According to r2SCAN+rVV10, the etch step F(g) → F (on its neighbour Si), with the surface's Si-Si parted (the first reaction of F• near the Si-Si chain bond of (*Si)(*SiF)2SiF) on Si(110) with one F bonded to every outermost Si atom (1.25 nm^2 surface supercell) (remark: not checked against measurements) has a reaction energy relative to the separated reactants of -3.58 eV. According to r2SCAN on HSE06 geometries, Sc on Hf's site next to interstitial H in HfZrO4 (Pc) (polar orthorhombic phase, Hf and Zr in alternate (001) planes, charge -1, spin 1/2, about C1 symmetry, nucleus: Zr with 7 O at 2.06 to 2.30 Å, with the most spin) (remark: not checked against measurements; this charge is never the stable one) has a ⁹¹Zr nuclear quadrupole coupling constant (NQCC) of 27.2 MHz. According to LAK on r2SCAN geometries, 4H-SiC (P63mc) with Be on 6.25% of the C sites (3.0×10²¹ cm⁻³) (periodic array of neutral dopants, site beside 4 Si (quasi-cubic), at the undoped r2SCAN lattice, site symmetry 3m, no spin-orbit coupling) (remark: not checked against measurements; another form is close in energy, and other methods may prefer it; the valence band edge is ill-defined) has a doping-induced valence-band-edge shift ΔE_v for the lowest split component (majority spin) of -0.152 eV, a majority-spin VB edge spectral weight in the lowest split component of 65 %, a dopant-induced shift ΔE of the second-lowest sublevel of the majority-spin valence-band edge of 2.122 eV and a share of the valence-band-edge spectral weight in its second-lowest split component (majority spin) of 22 %. According to RPBE ΔSCF on r2SCAN+rVV10 geometries, a surface Ti atom (bonded to 5 N, and to C of the adsorbate; 0.1 Å above the adsorbate-free surface's top heavy atom) beside the adsorbed product of the step GaMe3 → GaMe2* + Me* on pristine TiN (100) facet (coverage = 0.86/nm2) (remark: its lab check passed, but had no case like this; the program warned about the relaxation's electronic state; its calibration, in a metal, may not carry over; the product may have lower forms) has a Ti 2p3/2 binding energy (referenced to the Fermi level, calibrated to one measured line) of 455.06 eV. At the TASK on r2SCAN geometries level, InSb (F-43m) with Ge replacing 1.56% of the In atoms (2.3×10²⁰ cm⁻³) (without spin-orbit coupling, r2SCAN+rVV10 cell size and shape kept as before doping, periodically spaced neutral dopants) (remark: not checked against measurements; its carriers are neither clearly free nor bound; the conduction band edge is ill-defined) shows a change in energy on doping of the lowest level arising from the conduction band edge splitting of -0.161 eV, a lowest-sublevel spectral weight of the split conduction band minimum (CBM) of 80 %, a doping-induced shift of the second-lowest level of the split conduction band edge of 0.397 eV and a Bloch spectral weight of the next-to-lowest level of the split CB edge of 18 %. At the r2SCAN+rVV10 level, the band of the Hf-N stretch of N bonded to two C and Hf (mixed with the torsion of CH3 bonded to N; one mode per cell) at the reacting site after the step N-H* + Hf(NMe2)4 → N-Hf(NMe2)3* + HNMe2 on amorphous Si3N4 at surface coverages of 4.3 nm⁻² for NH2 and 4.3 nm⁻² for NH (supercell cross-section 1.2 nm²) (remark: one small patch, and a learned potential made the glass; the product may have lower forms; less sure, as it couples to atoms that were held) shows a proportion of the band due to the named motion of 41 %. According to r2SCAN molecular dynamics, one impact of a neutral 50 eV Ar atom on bare m-HfO2(-111) surface (off-normal angle 55°, line of incidence missing O at 0.6 Å below the top by 1.49 Å and Hf at 0.9 Å below the top by 0.70 Å, substrate at 0 K, at the time of maximum projectile force) (remark: one trajectory, not a mean) has a F_projectile of 73.2 eV/Å, a nearest-neighbour projectile–Hf separation d_NN of 1.57 Å, a projectile depth coordinate measured from the host's highest atom (positive into the solid) of 0.15 Å and a kinetic energy (KE) of the impinging particle of 18.97 eV. At the HSE06 level, the Na–N complex (Na_{Mg}–N_{O}) in MgO (most stable configuration of each charge state) (remark: not checked against measurements) shows an Ω_rel for q = +3 with E_F at the valence-band maximum of 25.6 Å3 and a V_rel (q = +3, E_F = CBM) of 56.6 Å3. At the r2SCAN level, Ge-doped Zn2SnO4 (P4122), 12.5% Ge_Zn, 3.1×10²¹ cm⁻³ (periodic array of neutral dopants, site beside 4 O, at the undoped r2SCAN lattice, lowest competing form, moved to the site beside 6 O, site symmetry 2) (remark: not checked against measurements) shows a relative energy with respect to the preferred configuration with site symmetry 2 of 0.26 eV, an average Ge nearest-neighbor distance of 2.245 Å, a smallest first-neighbour distance around germanium of 2.031 Å, a max. Ge NN distance of 2.439 Å and a distance of Ge from the ideal lattice position of 0.11 Å. At the r2SCAN level, a Ga atom (neighbours O at 1.82, 1.82, 1.82 and 1.91 Å; nearest metal Ga at 3.02 Å) in a-Ga-Zn-O (cation ratio Ga:Zn = 5:1) (quenched structure 4, no defects) (remark: not checked against measurements; a learned potential made the glass) shows an initial-state Ga 1s binding energy relative to the average for gallium in the defect-free film of 0.08 eV. According to HSE06 on r2SCAN geometries, an O atom (bonded to 1 In and 2 Zn; 3.42 Å from the defect) at an O vacancy holding two H (charge 0; as two H on metals; the missing O was bonded to 2 In and 2 Zn; nearest metals In at 2.1 Å, Zn at 2.2 Å, Zn at 2.4 Å, In at 2.8 Å and Zn at 3.0 Å) in a-In-Zn-O (cation ratio In:Zn = 1:2) (remark: such values missed their lab check; a learned potential made the glass; includes a lasting rearrangement of the glass) has a nuclear quadrupole coupling constant C_Q of ¹⁷O of 5.00 MHz. At the r2SCAN+rVV10 level, a 2-atom ruthenium cluster supported on fluorinated α-Al2O3(0001) at a bridging fluorine coverage of 15.3 nm⁻² (minimum-energy piled-up or vertical arrangement) shows a shortest Ru-Ru bond length in the cluster of 2.10 Å, a shortest bond length to surface F of 2.70 Å, a net Bader charge of the cluster of 0.06 e, a Hirshfeld-partitioned net spin moment on the supported cluster of 4.0 Bohr magnetons and a metal–support adhesion energy of the whole cluster, with the free cluster held in its adsorbed shape (positive if bound) of 0.34 eV. At the optB86b-vdW on r2SCAN geometries level, Hf at the Nb position in NbAl3 (I4/mmm, no. 139) (rich limits from the elemental reference phases or the onset of spontaneous vacancy formation, neglecting secondary compound phases) (remark: not checked against measurements) shows a Hf impurity formation energy in the Nb-rich limit, referenced to bulk Hf of 0.27 eV and a Hf impurity formation energy in the Al-rich limit, referenced to bulk Hf of -1.41 eV. At the r2SCAN ΔSCF on r2SCAN+rVV10 geometries level, a C atom (bonded to N and 2 C; C-N 1.35 Å, C-C 1.40 to 1.41 Å) of intact adsorbed benzotriazole on hydroxylated m-ZrO2(-111) at a bridging OH coverage of 4.5 nm⁻² (coverage = 0.75/nm2) (remark: not checked against measurements; at best metastable, as a reacted form is lower; a bond of the surface opens) shows a core-level C 1s binding-energy shift (relative to C bonded to N and 2 C in gaseous benzotriazole, 1.36, 1.39 and 1.41 Å from its heavy neighbours) of -0.87 eV, an initial-state part of the C 1s shift (relative to C bonded to N and 2 C in gaseous benzotriazole, 1.36, 1.39 and 1.41 Å from its heavy neighbours) of 0.16 eV and a final-state (screening) part of the C 1s shift (relative to C bonded to N and 2 C in gaseous benzotriazole, 1.36, 1.39 and 1.41 Å from its heavy neighbours) of -1.03 eV. At the r2SCAN with half a core hole level, an O atom (of a hydroxyl; neighbours In at 2.10 Å (which has 4 O), In at 2.29 Å (6 O), In at 2.38 Å (6 O); H at 1.002 Å; 1.0 Å from the defect) at interstitial H (charge +1; as a hydroxyl; nearest metals In at 2.5 Å, In at 2.7 Å, In at 2.8 Å, In at 2.8 Å and In at 2.9 Å) in a-In-Zn-O (cation ratio In:Zn = 5:1) (broadened by 1 eV, energy scale aligned to the experimental peak of ZnO) (remark: not checked against measurements; a learned potential made the glass) shows a peak absorption cross section at the oxygen K edge (1st peak out of 2) of 0.80 Mb and an O K-edge XAS peak cross-section (peak 2 of 2) of 1.61 Mb. At the PBEsol level, zirconium replacing platinum at the 60-degree (1/2)⟨110⟩ dislocation in Pt (Fm-3m, no. 225) (1/2⟨110⟩(111) slip system, dislocation line along ⟨110⟩, one defect every 8.3 Å along the dislocation) (remark: the same calculation in r2SCAN missed its lab check in other metals) shows a defect–dislocation binding energy, positive for attraction of 0.28 eV. According to a mean-field microkinetic model on r2SCAN+rVV10//rev-vdW-DF2 (worse than guessing on published processes), the Ti(N(CH3)2)4/purge/SiH2Cl2/purge sequence for thermal TiSi2 ALD on C54-TiSi2(111) with Si termination (doses: 10 Pa for 2 s then 100 Pa for 10 s, with 5 s purges) (remark: this model missed its lab check; growth from the precursor alone may be false; the model has no sink for the precursor's carbon, so any that stays limits growth; some by-products' volatility is assumed; saturation is unsure, as dense layers rebuild the surface; no growth of TiSi2, with solid SiC favoured; that may be false, as this functional puts deposition too far uphill) has a net growth per cycle (GPC) of Si at 100 °C of 0.0057 atoms/nm², a net growth per cycle (GPC) of Si at 200 °C of 0.00 atoms/nm² and a net growth per cycle (GPC) of Ti at 200 °C of 0.00 atoms/nm². According to r2SCAN+rVV10, the reaction Si-H + HBr → Si-Br + H2 of one molecule with one Si-H bond in hydrogenated amorphous silicon (a-Si:H) containing 10% hydrogen (H12Si108 supercell) (at one 1.49 Å bond picked for a low transition state, with the attacked Si bonded to H at 1.49, Si at 2.32, Si at 2.32 and Si at 2.35 Å, and the leaving H to 1 Si, in the product) (remark: a learned potential made the glass) has a net charge on the attacked Si by Bader partitioning of 0.18 e and a q_Bader(Br of the molecule) of -0.64 e. According to DD-r2SCAN, the P–Be complex (P_{N}–Be_{Ga}) in GaN (most stable configuration of each charge state) (remark: not checked against measurements) has an Ω_rel for q = +1 with E_F at the valence-band maximum of 7.1 Å3, a V_rel (q = +1, E_F = CBM) of 13.1 Å3, a dΔE_f/dε for (001) in-plane biaxial strain (positive in tension), q = +1, ε_F = 0 at the VBM of -95 meV/%, a strain derivative of the defect formation energy for uniaxial stress along [100] (tensile strain positive), charge state +1, E_F at the VBM, minimum over defect orientations of -145 meV/% and a max ∂E_form/∂ε for [100] uniaxial stress, tension positive, maximum taken over orientations, charge state q = +1, ε_F = VBM of 92 meV/%. According to ωB97M-V/SMD//B3LYP-D4, TS1 for Si–O cleavage by H3PO4 in the SiO2 cluster model Si(OSiH3)F2-OSiH3 in aqueous solution (6 further explicit waters, etchant at 1 mol/L, associative path; at this point: Si-O forms and 2 H transfers) has a WBI of the Si–O bond to the leaving group of 0.71, a net atomic charge of the silicon centre from intrinsic atomic orbitals of 2.00 e, an intrinsic atomic orbital (IAO) charge of the departing oxygen of -1.01 e and a Wiberg bond order of the Si–O bond being formed of 0.21. At the rev-vdW-DF2 level, Al(N(CH3)2)3 adsorbed on Al/Ni-terminated NiAl(110) precovered with 2.4 acac per nm² (1.64 nm² cell, acac: acetylacetonate) shows a shortest Al-Ni distance (adsorbate Al, surface Ni) of 2.46 Å, a shortest bond from adsorbate Al to surface Al of 2.83 Å, a shortest N-Al distance (adsorbate N, surface Al) of 2.04 Å, a longest Al-N bond length in the adsorbate of 1.97 Å and a longest C-N bond length in the adsorbate of 1.48 Å. At the HSE06 on r2SCAN geometries level, an O atom (bonded to 3 In and 1 Ga; 3.93 Å from the defect) at an O vacancy (charge 0; the missing O was bonded to 4 In; nearest metals In at 1.7 Å, In at 1.9 Å, In at 2.3 Å, In at 2.4 Å and Ga at 3.5 Å) in amorphous In-Ga oxide (In:Ga = 2:1) (remark: such values missed their lab check; a learned potential made the glass; it may ionize in a larger cell) shows a nuclear quadrupole coupling constant C_Q of ¹⁷O of -2.48 MHz. According to r2SCAN, Mn on Al's site in Ti2AlN (P63/mmc) has a Bader charge on Mn of -0.78 e, a magnetic moment on the Mn atom of 3.73 Bohr magnetons, a relaxation volume ΔV_rel of 1.0 Å3, a shortest Mn-Ti interatomic distance of 2.84 Å and a shortest Mn-Al interatomic distance of 2.93 Å. At the PBEsol ΔSCF on HSE06 geometries level, a Zr atom (bonded to 7 O at 1.99 to 2.35 Å; 2.0 Å from the defect's centre; 2.4 Å into the amorphous ZrO2 from the interface) at an O vacancy (charge +2; 4.2 Å into the amorphous ZrO2 from the interface) in a stack of a-ZrO2/a-Al2O3 stack (remark: atoms' shifts narrowly missed their lab check; one small model of the interface; includes a wider rearrangement of the stack; atoms move off their sites) shows a Zr 3d CLS vs. the same atom with the defect absent of 0.18 eV, a Zr 3d binding-energy shift excluding final-state screening, vs. the same atom with no defect of 0.18 eV and a final-state term of ΔE_B(Zr 3d) relative to the same atom in the defect-free model of 0.00 eV. According to r2SCAN, interstitial H near the interface of amorphous SiO2 on β-Ga2O3(010) (1.6 Å into the amorphous SiO2 from interface 2, bonded to 1 O at charge +1, bonded to 1 Ga at charge -1) (remark: one site in one model; the H stays a proton, with its electrons on the stack's own atoms; its depth differs with its charge; the same calculation in HSE06 missed its lab check) has a defect effective U parameter centered on charge state 0 of -1.24 eV. At the r2SCAN level, Rh interstitial in a-Ta3N5 (average of the lowest-energy sites of the cells) (remark: not checked against measurements; a learned potential made the glass; charge or spin leaves the guest in some cells; a charge between them is left out, as it didn't stay on the guest) shows an ε(-/+) − E_v of 1.37 eV. At the HSE06 on r2SCAN geometries level, an O atom (of a hydroxyl; neighbours Ga at 1.92 Å (which has 3 O), Ga at 1.96 Å (5 O); H at 0.978 Å; 0.98 Å from the defect) at interstitial H (charge -1; as a hydroxyl; nearest metals Ga at 2.5 Å, Ga at 2.5 Å, Ga at 2.8 Å, Ga at 2.9 Å and Ga at 3.1 Å) in a-Ga2O3 (remark: such values missed their lab check; a learned potential made the glass; metals trap two of the electrons) shows a nuclear quadrupole coupling constant C_Q of ¹⁷O of 7.07 MHz and a quadrupolar asymmetry parameter η_Q of 0.32. At the rev-vdW-DF2 level, surface reaction Al(CH3O)(CH3)* → Al(CH3)* + CH3O* over Al-terminated D0_23-ZrAl3(110) shows a TS Al···O distance (bond cleavage) of 2.08 Å, a magnitude of the TS imaginary frequency with the slab atoms held fixed of 77 cm⁻¹, a q_ads(TS), net Bader charge of -0.71 e and a ZPVE correction to the forward barrier height of -0.01 eV. According to r2SCAN+rVV10, the etch step (*O)SiF(CH3)2 + HF(g) + NH3(g) → *OH + NH3(g) + SiF2(CH3)2(g) (HF breaking the last Si-O back bond, with NH3 as the proton's relay) on hydroxylated α-cristobalite SiO2(101) (4.9 OH/nm², single silanols) (supercell cross-section 1.63 nm²) (remark: not checked against measurements) has an energy of the separated products relative to the separated reactants of -0.06 eV, a relative energy of the adsorbed product state (separated reactants = 0) of -1.24 eV and an E(both gaseous products desorbed) − E(both adsorbed) of 1.18 eV. According to a mean-field microkinetic model on RPBE//rev-vdW-DF2 (worse than guessing on published processes), thermal ALD of NiSi on Ni/Si-terminated NiSi(010) (axes b < a < c) from Ni(Me-amd)2, then Si2Cl6, then H2 (doses: 10 Pa for 2 s then 100 Pa for 10 s then 100 Pa for 10 s, with 5 s purges, Me-amd: N,N'-dimethylacetamidinate) (remark: this model missed its lab check; may include a sideways shift of the top layer, which this method favours; growth from the precursor alone may be false; the precursor already loosens a ligand as it lands; the model has no sink for the precursor's carbon, so any that stays limits growth; saturation is unsure, as dense layers rebuild the surface; unlimited, CVD-like growth from an endless supply of gas, off the film's composition, with solid C favoured) has a net growth per cycle (GPC) of Ni at 200 °C of 2.7 atoms/nm², a net growth per cycle (GPC) of Si at 200 °C of 0.00 atoms/nm², a net growth per cycle (GPC) of Ni at 300 °C of 270 atoms/nm², a net growth per cycle (GPC) of Si at 300 °C of 0.00 atoms/nm², a net growth per cycle (GPC) of Ni at 400 °C of 8000 atoms/nm² and a net growth per cycle (GPC) of Si at 400 °C of 0.00 atoms/nm². At the harmonic transition-state theory on RPBE//rev-vdW-DF2 level, N2O(ads) → N2(ads) + O(ads) on Ru(0001) at a CO precoverage of 9.8 nm⁻² (cell cross-section 1.02 nm^2) (remark: the reactant is unbound in this method, so this means little) shows a log10(k_1/s⁻¹), forward step, T = 200 °C of 2.6, a log10(k_1/s⁻¹), forward step, T = 300 °C of 4.2 and a log10(k_1/s⁻¹), forward step, T = 400 °C of 5.4. According to r2SCAN+rVV10//rev-vdW-DF2, the reaction Ir(hfac)(CO)2* → Ir(CO)2* + hfac* on Ir(111) precovered with 7.4 Si per nm² (1.61 nm² cell, hfac: hexafluoroacetylacetonate) (remark: the same calculation in rev-vdW-DF2 missed its lab check on clean surfaces' barriers; the surface itself rearranges; only an estimate, as no saddle converged) has a forward barrier E_a,fwd, referenced to the adsorbed reactant of 1.37 eV.